Computed values

crystal & space group & system & functional & remark & result \\
\hline
layered hexagonal (held flat) Al0.75Sc0.25N with Zn on 2.08% of the cation sites and Zr on 2.08% of the cation sites & - & stress-free, one quasi-random Al34Sc12ZrZnN48 cell & LDA & not checked against measurements & lattice constant a 3.384 Å; lattice constant c 4.235 Å \\
polar orthorhombic (Pca21) ZrO2 with Sr on 6.25% of the cation sites and W on 6.25% of the cation sites & - & stress-free, one quasi-random Zr28Sr2W2O64 cell & GGA-PBEsol & not checked against measurements & lattice constant a 5.271 Å; lattice constant b 5.080 Å; lattice constant c 5.102 Å \\
GaN, layered hexagonal, buckling suppressed by constraint, cation-site dopants Ca (16.7%) and Hf (16.7%) & - & 0% biaxial strain relative to the wurtzite phase's (0001) plane, one Ga$_{32}$Ca$_{8}$Hf$_{8}$N$_{48}$ SQS cell & r²SCAN & not checked against measurements & lattice constant a 3.355 Å; lattice constant c 5.073 Å \\
Si & P6$_{3}$/mmc, no. 194 & hex-diamond (2H) structure & RPBE & - & lattice constant a 3.872 Å; lattice constant c 6.395 Å \\
ZB GaN containing 4.17% beryllium and 4.17% zirconium (cation basis) & - & zero stress, one Ga$_{44}$Be$_{2}$Zr$_{2}$N$_{48}$ special quasirandom structure (SQS) & r²SCAN & not checked against measurements & lattice constant a 4.501 Å \\
rock-salt MgO with 2 Al for Mg and 1 Mg vacancy in 16 formula units & - & lowest arrangement found, stress-free, space group I4/mmm, pseudocubic axes a ≤ b ≤ c & LDA & not checked against measurements & lattice constant a 4.128 Å; lattice constant b 4.135 Å; lattice constant c 4.135 Å; volume per formula unit 17.65 Å³ \\
silicon-doped, cation-deficient AlN, hexagonal BN-like polymorph with planarity enforced, 6.25% dopant and 2.08% compensating vacancies on cation sites & - & 0% biaxial strain relative to the wurtzite phase's (0001) plane, one Al$_{44}$Si$_{3}$N$_{48}$ SQS cell & LDA & not checked against measurements & lattice constant a 3.080 Å; lattice constant c 4.369 Å \\
ZB GaN containing 16.7% beryllium and 16.7% silicon (cation basis) & - & zero stress, one Ga$_{32}$Be$_{8}$Si$_{8}$N$_{48}$ special quasirandom structure (SQS) & r²SCAN+rVV10 & not checked against measurements & lattice constant a 4.350 Å \\